Computed values

We ran r2SCAN+rVV10 on a-Mg16.5Al13.5Si8.7Na4.8O56.5 (remark: a learned potential made the glass; this method failed its lab check; its conductivities tend to be low) and found that its Allen–Feldman thermal conductivity κ_AF at 300 K is 1.13 W/(m·K) and its 300 K thermal diffusivity is 0.485 mm²/s.
When melt-quenched amorphous (Ta₂O₅)₀.₃₅₁(ZnO)₀.₂₅₇(TiO₂)₀.₂₃(GeO₂)₀.₁₆₂ is calculated with r2SCAN+rVV10 (remark: a learned potential made the glass; this method failed its lab check; its conductivities tend to be low), the Allen–Feldman thermal conductivity κ_AF at 300 K is 0.737 W/(m·K) and the 300 K thermal diffusivity is 0.311 mm²/s.
We ran r2SCAN+rVV10 on melt-quenched amorphous B₅₀C₅₀ (mass density 2.099 g cm⁻³) (remark: a learned potential made the glass; this method failed its lab check; its conductivities tend to be low) and found that its Allen–Feldman thermal conductivity κ_AF at 300 K is 1.63 W/(m·K) and its 300 K thermal diffusivity is 0.794 mm²/s.
When melt-quenched amorphous (SnO₂)₀.₆₅(GeO₂)₀.₂₂(ZnO)₀.₁₃ is calculated with r2SCAN+rVV10 (remark: a learned potential made the glass; this method failed its lab check; its conductivities tend to be low), the Allen–Feldman thermal conductivity κ_AF at 300 K is 0.712 W/(m·K) and the 300 K thermal diffusivity is 0.298 mm²/s.
When melt-quenched amorphous Hf₀.₅₄Si₀.₄₆O₀.₈N₀.₈ is calculated with r2SCAN+rVV10 (remark: a learned potential made the glass; this method failed its lab check; its conductivities tend to be low), the Allen–Feldman thermal conductivity κ_AF at 300 K is 0.689 W/(m·K) and the 300 K thermal diffusivity is 0.305 mm²/s.
When melt-quenched amorphous (In₂O₃)₀.₁₉(ZnO)₀.₃₅₇(ZrO₂)₀.₂₇₄(HfO₂)₀.₁₇₉ is calculated with r2SCAN+rVV10 (remark: a learned potential made the glass; this method failed its lab check; its conductivities tend to be low), the Allen–Feldman thermal conductivity κ_AF at 300 K is 0.852 W/(m·K) and the 300 K thermal diffusivity is 0.328 mm²/s.
We ran r2SCAN+rVV10 on amorphous Si69Al17Ca14 oxynitride with 25% N (remark: a learned potential made the glass; this method failed its lab check; its conductivities tend to be low) and found that its Allen–Feldman thermal conductivity κ_AF at 300 K is 0.964 W/(m·K) and its 300 K thermal diffusivity is 0.492 mm²/s.
When amorphous Mg50Zr50 oxide is calculated with r2SCAN+rVV10 (remark: a learned potential made the glass; this method failed its lab check; its conductivities tend to be low), the Allen–Feldman thermal conductivity κ_AF at 300 K is 1.12 W/(m·K) and the 300 K thermal diffusivity is 0.429 mm²/s.
We ran r2SCAN+rVV10 on amorphous C46Si24H19N11 at 2.777 g/cm³ (remark: a learned potential made the glass; this method failed its lab check; its conductivities tend to be low) and found that its Allen–Feldman thermal conductivity κ_AF at 300 K is 1.25 W/(m·K) and its 300 K thermal diffusivity is 0.591 mm²/s.
We ran r2SCAN+rVV10 on melt-quenched amorphous (Ta₂O₅)₀.₇(La₂O₃)₀.₃ (remark: a learned potential made the glass; this method failed its lab check; its conductivities tend to be low) and found that its Allen–Feldman thermal conductivity κ_AF at 300 K is 0.690 W/(m·K) and its 300 K thermal diffusivity is 0.308 mm²/s.
We ran r2SCAN+rVV10 on melt-quenched amorphous In₂O₃–ZnO (57.5 mol% In₂O₃, 42.5 mol% ZnO) (remark: a learned potential made the glass; this method failed its lab check; its conductivities tend to be low) and found that its Allen–Feldman thermal conductivity κ_AF at 300 K is 0.786 W/(m·K) and its 300 K thermal diffusivity is 0.312 mm²/s.
We ran r2SCAN+rVV10 on amorphous As23S77 (remark: a learned potential made the glass; this method failed its lab check; its conductivities tend to be low) and found that its Allen–Feldman thermal conductivity κ_AF at 300 K is 0.169 W/(m·K) and its 300 K thermal diffusivity is 0.122 mm²/s.
When amorphous As19S44Se37 is calculated with r2SCAN+rVV10 (remark: a learned potential made the glass; this method failed its lab check; its conductivities tend to be low), the Allen–Feldman thermal conductivity κ_AF at 300 K is 0.133 W/(m·K) and the 300 K thermal diffusivity is 0.101 mm²/s.
When melt-quenched amorphous Ag₁₉Ge₄₃Te₃₈ (at.%) is calculated with r2SCAN+rVV10 (remark: a learned potential made the glass; this method failed its lab check; its conductivities tend to be low), the Allen–Feldman thermal conductivity κ_AF at 300 K is 0.187 W/(m·K) and the 300 K thermal diffusivity is 0.125 mm²/s.
When melt-quenched amorphous Si₃₆As₂₄Te₄₀ (at.%) is calculated with r2SCAN+rVV10 (remark: a learned potential made the glass; this method failed its lab check; its conductivities tend to be low), the Allen–Feldman thermal conductivity κ_AF at 300 K is 0.137 W/(m·K) and the 300 K thermal diffusivity is 0.112 mm²/s.
When melt-quenched amorphous C₉₅Si₅ (mass density 2.289 g cm⁻³) is calculated with r2SCAN+rVV10 (remark: a learned potential made the glass; this method failed its lab check; its conductivities tend to be low), the Allen–Feldman thermal conductivity κ_AF at 300 K is 1.64 W/(m·K) and the 300 K thermal diffusivity is 0.939 mm²/s.